## Rb2Li2CeSe4 (space group C2/m)
r²SCAN+rVV10 results
closest Li–Se contact distance: 2.53 Å
closest Ce–Se contact distance: 2.85 Å
closest Rb–Se contact distance: 3.49 Å